crystal	symmetry	system	method	remark	result
BaCu2HfS4	I222	-	rMS-RPBEl	-	V/N 25.1 Å³ per atom
TiSn	P6_3/mmc	using the TiGe cell parameters	r2SCAN	-	DOS within ~0.2 eV of E_F 0.503 states/eV per atom; mean Fermi speed 3.576 10⁵ m/s
Na3TeF	Pm-3m	+3.6% uniaxial strain along [111], other dimensions held	r2SCAN+D4	-	strain energy E_s 4.950 meV per atom; σ (uniaxial, tension positive) 2.106 GPa
ordered YAgTe0.5S0.5Se	Cm	-	r2SCAN	-	m_e* 0.48 m₀
Tl3ClBr2	Immm	-	r2SCAN	-	lattice parameter a 4.668 angstrom; lattice parameter b 6.610 angstrom; c 13.99 angstrom; mass density 6.220 g/cm^3; ⟨d_NN⟩ 3.264 angstrom
Pd2CuZn5	I4/mmm	-	SG4	-	V/N 13.4 Å³ per atom
IrAg5	Cmmm	-	vdW-DF-cx	-	DOS within ~0.2 eV of E_F 0.485 states/eV per atom
VMoNbS6	Cm	-	rVV10	-	ΔH_f -1.04 eV/atom
Nb3Ru6Mn2Fe	Immm	-	PBEsol	-	V/N 14.3 Å³ per atom
ordered Ge0.125Si0.875	Cm	biaxial ε_∥ = -1.6%, (001) plane	HSE06	-	calculated minimum direct band gap 1.504 eV; strain energy E_s 6.677 meV per atom; mean in-plane normal stress in the tension-positive convention -3.331 GPa
Pb2MgSnS4	P2/m	-	r2SCAN	-	average nearest-neighbor distance at the 6-coordinate S site 2.884 angstrom
YNiHgGe2	I-4m2	using the YNiHgSi2 cell parameters	SevenNet-l3i5 (machine-learned potential)	without LO-TO splitting	maximum zone-center phonon frequency (no LO-TO splitting) 308 1/cm